Calculated properties

compound  symmetry  system  functional  remark  result
CoO$_{6}$PtSr$_{3}$  R$\bar{3}$c  -  PBEsol+DMFT  -  largest long-lived d-shell local moment in the paramagnetic state 2.891 μ_B; max. instantaneous d moment 2.913 μ_B
As$_{2}$O$_{8}$PbTi  C2/m  -  TASK  doubtful  CBM effective mass 1.42 mₑ
Hg$_{2}$SSe$_{2}$Zn  P3m1  under 6 GPa  DFT-PBEsol  -  atomic volume 19.2 A^3/atom
ErGa$_{2}$LaNi$_{4}$  P$\bar{6}$m2  -  PET-OMat-S (machine-learned potential)  -  softest optical mode frequency at q = 0 (negative if unstable) 63.57 cm^-1
Ba2HfZrF12  C222  +0.5% biaxial strain in the (100) plane  DFT-r2SCAN  -  atomic volume 14.9 A^3/atom
wurtzite beryllium selenide  -  -  DFT-PBEsol  -  atomic volume 16.9 A^3/atom
Co$_{3}$Ir$_{3}$Mo$_{2}$  P$\bar{6}$m2  -  PBEsol+DMFT  -  largest long-lived d-shell local moment in the paramagnetic state 0.405 μ_B; max. instantaneous d moment 1.774 μ_B; quasiparticle mass enhancement 1.535
GaBSb2  P-4m2  -  DFT-PBEsol  -  calculated energy gap 0.00 eV
ScTaS4  P2/m  -  BEEF-vdW  -  ΔE$_{f}$ -1.38 eV/atom
Al$_{7}$AsN$_{3}$P$_{3}$  Imm2  -  DFT-PBEsol  -  ΔE$_{f}$ -0.71 eV/atom
LiCdI3  C2/m  -0.8% uniaxial strain along [100]  rev-vdW-DF2  -  strain energy per atom 0.138 meV atom⁻¹; uniaxial tensile stress (negative in compression) -0.148 GPa
layered lithium titanium disulfide  P$\bar{3}$m1  -  DFT-HSE06  -  calculated energy gap 0.00 eV